Li2CaGeO4 in I-42m, (001) surface | r2SCAN+rVV10 | surface formation energy 1.10 J/m^2
YZn8In7Al8O32 in C2/m, (021) surface | r2SCAN meta-GGA | ionization energy 6.38 eV
hexagonal Hf3Co2Zn3 in P-62m | r2SCAN meta-GGA | volume 16.1 Å^3/atom
rhombohedral Cs3Ag3Bi2 in R-3m | r2SCAN meta-GGA | calculated energy band gap 1.44 eV
monoclinic Ag2CdSiSe2S2 in C2 | G0W0 with spin-orbit coupling | calculated energy band gap 1.88 eV
hexagonal ThAu2 in P6/mmm | r2SCAN meta-GGA | lowest E_f (antisite pair) 2.99 eV
hexagonal SrO in P63/mmc | r2SCAN meta-GGA | mass per unit volume 4.24 g/cm^3 | E_coh 5.21 eV/atom; vs measured: SrO (Fm-3m): cohesive energy 240 kcal/mol; SrO (rock-salt, Fm-3m): density 5.1 g/cm³
rhombohedral CrSi15N32 in R-3 | r2SCAN meta-GGA | volume 7.4 Å^3/atom